Computed values

1. In$_{3}$Te (R$\bar{3}$m), neutral point defect H$_{i}$, pure-element reservoirs, 28-atom supercell: BEEF-vdW (remark: doubtful: it includes the strain energy of another functional's geometry) energy of formation 1.10 eV
2. Cd$_{5}$ZnS$_{4}$Se$_{2}$ (P3m1), neutral point defect Zn$_{Se}$ (site 1 of 2), pure-element reservoirs, 36-atom supercell: r²SCAN energy of formation 3.64 eV
3. HfTi$_{2}$Si$_{2}$ (P4/mbm), neutral point defect V$_{Ti}$, pure-element reservoirs, 30-atom supercell: PET-OMat-S (machine-learned potential) energy of formation 3.47 eV
4. YSc2InN4 (C2/m), neutral N vacancy (next to 1 In, 4 Sc and 1 Y), 32-atom cell, from the pure elements: BLYP (remark: doubtful: it includes the strain energy of another functional's geometry) energy of formation 2.66 eV
5. Zr$_{5}$Al$_{2}$Sn (Fmmm), neutral point defect V$_{Zr}$ (14-fold site), pure-element reservoirs, 32-atom supercell: r²SCAN-L (remark: doubtful: it includes the strain energy of another functional's geometry) energy of formation 2.46 eV
6. TiNbW2Al12 (Pmmm), neutral W vacancy defect (VW), 32-atom supercell, referenced to the pure elements: GGA-PBEsol energy of formation 0.74 eV
7. ZrTiGe$_{2}$O$_{8}$ (Cm), neutral point defect V$_{Ge}$ (6-fold site), pure-element reservoirs, 36-atom supercell: LDA (remark: doubtful: it includes the strain energy of another functional's geometry) energy of formation 11.93 eV
8. In$_{5}$Al (Fmmm), neutral point defect Al$_{In}$ (10-fold site), 24-site supercell, μ_In at the In-rich limit: r²SCAN (remark: doubtful) energy of formation -0.14 eV
9. NbW$_{3}$S$_{7}$Se (Cm), neutral point defect V$_{S}$ (site 6 of 7), pure-element reservoirs, 24-atom supercell: HSE06+D3(BJ) (remark: doubtful: it includes the strain energy of another functional's geometry) energy of formation 3.55 eV
10. Ag$_{2}$AuGaF$_{6}$ (C2/m), neutral point defect O$_{i}$, pure-element reservoirs, 30-atom supercell: SOGGA (remark: doubtful: it includes the strain energy of another functional's geometry) energy of formation 1.47 eV
11. Hf$_{4}$Ir$_{3}$Cu (Pmm2), neutral point defect V$_{Ir}$ (site 1 of 3), pure-element reservoirs, 32-atom supercell: TM (remark: doubtful: it includes the strain energy of another functional's geometry) energy of formation 2.89 eV
12. In3AlAs3Sb (Pmm2), neutral Al-on-Sb antisite, 32-atom cell, from the pure elements: optB88-vdW (remark: doubtful: it includes the strain energy of another functional's geometry) energy of formation 1.94 eV